Computed values

1. orthorhombic cesium calcium iodide (Pnma): r2SCAN+rVV10 crystallographic density Dx 4.13 g/cm^3, energy relative to competing phases 15 meV per atom, cohesion energy 3.31 eV per atom; vs lab value: density = 4.1 g/cm³ (single crystal)
2. Na₂Ge₃P₃ (C2/m): DFT-r2SCAN crystallographic density Dx 3.28 g/cm^3, energy relative to competing phases -21 meV per atom, cohesion energy 3.32 eV per atom
3. ZnB2N2 (R-3m): r2SCAN+rVV10 crystallographic density Dx 3.59 g/cm^3, cohesion energy 5.84 eV per atom, density of states at the Fermi level 0.067 per eV per atom
4. Bi2InAlSe5 (R3m): optB86b-vdW crystallographic density Dx 6.28 g/cm^3, energy relative to competing phases 76 meV per atom
5. Th₃IrZn₃Ga₂ (P-62m): DFT-r2SCAN crystallographic density Dx 10.57 g/cm^3, energy relative to competing phases 59 meV per atom, cohesion energy 4.49 eV per atom, density of states at the Fermi level 0.45 per eV per atom
6. NaCdP (P4/nmm): r2SCAN+rVV10 crystallographic density Dx 4.24 g/cm^3, energy relative to competing phases 42 meV per atom, cohesion energy 2.41 eV per atom
7. ScNbB₄ (P6/mmm): DFT-PBEsol crystallographic density Dx 5.37 g/cm^3, density of states at the Fermi level 0.16 per eV per atom
8. Li12BaHg (Fm-3c): DFT-r2SCAN crystallographic density Dx 2.08 g/cm^3, cohesion energy 1.61 eV per atom
9. ZnGeCl (P-3m1): r2SCAN+rVV10 crystallographic density Dx 4.16 g/cm^3, cohesion energy 2.96 eV per atom
10. ordered I₀.₅Cl₀.₅O₂ (C2/c): r2SCAN+D4 crystallographic density Dx 3.26 g/cm^3, energy relative to competing phases 332 meV per atom
11. LaYRu₄B₄ (F222): DFT-r2SCAN crystallographic density Dx 7.62 g/cm^3, energy relative to competing phases 11 meV per atom, cohesion energy 6.39 eV per atom, density of states at the Fermi level 0.33 per eV per atom
12. V6OsSi (Pm-3): DFT-r2SCAN crystallographic density Dx 8.28 g/cm^3, cohesion energy 5.54 eV per atom, density of states at the Fermi level 0.717 per eV per atom